First-principles data

Formula  Space group  System  Method  Remark  Result
a-InGaZnO$_{4}$ (cooling rate 3 K/ps)  -  Zn atom (neighbours O at 1.93, 1.99 and 2.00 Å; H at 1.66 Å; nearest metal Zn at 2.58 Å; 1.66 Å from the defect) at an O vacancy holding one H (charge -1; as H on metal; the missing O was bonded to 1 In, 1 Ga and 1 Zn; nearest metals In at 1.7 Å, Ga at 1.8 Å, Zn at 2.1 Å, Zn at 2.8 Å and Ga at 3.1 Å)  HSE06 on r2SCAN geometries  such values missed their lab check; a learned potential made the glass; metals trap two of the electrons, and in HSE06 such forms are almost never as stable as charge +1  C_Q (e²qQ/h) of ⁶⁷Zn 15.0 MHz; η$_{Q}$ 0.52
parallel bilayer of H-WTe2 on H-MoTe2 sliding from AbA BcB to AbA CaC stacking  -  registry given bottom first, anions in caps, strained to a shared lattice constant a  optB86b-vdW  not checked against measurements; sensitive to the choice of valence shells  interlayer adhesion energy in AbA CaC stacking 24.72 meV/Å^2; barrier to in-plane interlayer translation out of AbA CaC stacking 22.80 meV per unit cell; area-normalised barrier to interlayer sliding from AbA CaC stacking 2.122 meV/Å^2; sliding barrier (out of AbA BcB stacking) 20.38 meV per unit cell; peak interlayer shear stress on sliding from AbA CaC stacking 523 MPa
breakdown of SiF$_{2}$CH$_{3}$ already adsorbed on tungsten (110) into CH$_{3}$* and SiF$_{2}$*  -  -  rev-vdW-DF2  -  C-Si bond length in the transition state (breaking bond) 2.32 Å; transition-state imaginary-mode wavenumber with immobile slab atoms, sign dropped 124 cm-1; net QTAIM charge on the adsorbate in the transition state -0.67 e; ZPE correction to the forward barrier -0.06 eV
m-HfO$_{2}$ (210) twin boundary  -  -  r²SCAN  a lower structure may exist  shortest distance between two hafnium atoms 3.12 Å; shortest Hf···O contact 1.94 Å; shortest distance between two oxygen atoms 2.41 Å
amorphous In-Ga-Zn oxide (In:Ga:Zn = 2:1:2)  -  O atom (bonded to 3 In; 2.91 Å from the defect) at an O vacancy holding one H (charge -1; as H on metal; the missing O was bonded to 3 In and 1 Ga; nearest metals Ga at 1.6 Å, In at 2.2 Å, In at 2.4 Å, In at 2.5 Å and Ga at 3.4 Å)  r²SCAN  not checked against measurements; a learned potential made the glass; the structure isn't a minimum in HSE06; it may ionize in a larger cell; metals trap two of the electrons, and in HSE06 such forms are almost never as stable as charge +1; without the cell's charged background, about 0.2 eV higher per unit of positive charge; with the core hole its sign may differ  O 1s BE shift (initial state only) vs. mean O BE of the defect-free film -0.21 eV; initial-state O 1s core-level binding energy shift relative to the same atom in the defect-free structure -0.06 eV
rhodium silicide  Pnma  V_RhV_Si  r2SCAN + transition-state theory with r2SCAN vibrations  this method missed its lab check on diffusion in compounds; a lower path may exist  lg D of the migrating defect in the [001] direction (c axis), D in cm² s⁻¹, 300 °C -19.3
amorphous phase of Ta$_{2}$O$_{5}$  -  one Ar atom, most favorable site in one cell, center to nearest glass atom 2.59 Å before insertion, shortest contact after insertion 2.76 Å for Ar–O  r2SCAN on r2SCAN+rVV10 geometries  not checked against measurements; a learned potential made the glass  solution energy (relative to the free gas, negative if bound) 0.49 eV
amorphous In-Ga-Zn-O (In:Ga:Zn = 1:2:1)  -  O atom (neighbours Ga at 1.85 Å (which has 4 O), In at 2.12 Å (6 O), In at 2.13 Å (3 O); 3.08 Å from the defect) at an O vacancy (charge +1; the missing O was bonded to 1 In and 2 Ga; nearest metals In at 1.7 Å, Ga at 2.0 Å, Ga at 2.0 Å, Ga at 3.6 Å and Ga at 3.8 Å)  r²SCAN  not checked against measurements; a learned potential made the glass; this form is never the stable one in HSE06  ¹⁷O Fermi contact term -32.5 MHz; principal ¹⁷O HFCC (smallest in magnitude) -22.1 MHz; intermediate-magnitude principal value of the ¹⁷O hyperfine tensor -22.3 MHz; largest-magnitude principal value of the ¹⁷O hyperfine tensor -53.2 MHz
gas-phase reaction Ta(NEtMe)5 + NH3 → Ta(NH2)(NEtMe)4 + HNEtMe  -  -  r2SCAN-D4//PBE0-D3(BJ)  not checked against measurements; the barrier from the reactants' complex may be much higher  enthalpy of activation, ΔH‡, at T = 298 K for a single step, with separated reactants as the zero of enthalpy 18.9 kJ/mol
reaction ReO$_{2}$(NH$_{2}$)(g) + e⁻ → ReO(NH$_{2}$)(g) + O⁻(g)  -  -  r2SCAN-D4//ωB97X-D3(BJ)  not checked against measurements  thermochemical onset at 0 K 5.98 eV
4H-SiC(0001), with one H on each top Si atom, after adsorbing 6.1 H per nm²  -  reaction 1/2 H2(g) → H(surface), 0.98 nm² cell  RPBE//r2SCAN+rVV10  r2SCAN+rVV10 missed its lab check on metals; a rebuilt layer, which a real surface needn't reach; on the hexagonally stacked one of this polytype's two terraces  mean differential reaction energy over the range from zero to this coverage 0.26 eV; average ΔE of reaction over the coverage range from 4.1 per nm² to the present coverage 0.00 eV
amorphous Si$_{3}$N$_{4}$, surface groups: 4.3 NH$_{2}$/nm² + 4.3 NH/nm²  -  reaction N-H* + HfCp(NMe2)3 → N-Hf(C5H5)(NMe2)2* + HNMe2 (HfCp(NMe2)3 = (cyclopentadienyl)tris(dimethylamido)hafnium) at a full inhibitor layer of trichloro(propyl)silane (bound by Si(nPr)Cl3 + H* → SiC3H7Cl2* + HCl; 2.6 per nm²), 1.16 nm² slab cell, gas phase at 10 Pa  transition-state theory on optB88-vdW//r2SCAN+rVV10  not checked against measurements; from a constrained structure, not a true saddle; its edge-sharing tetrahedra may be unusually reactive; one patch of a glass that a learned potential made; the slab has a lower form; with estimated vibrations  Arrhenius E$_{a}$ of the reaction from the adsorbed state at 250 °C 3.49 eV; log k (base 10, k in s⁻¹) for the surface reaction from the adsorbed state at 250 °C -22.6; log10 of the reaction probability per surface collision at 250 °C -32.4